First-principles data

Cs4PrAc3O8 in R-3m, No. 166 by r2SCAN meta-GGA → formation energy from the elements -2.72 eV/atom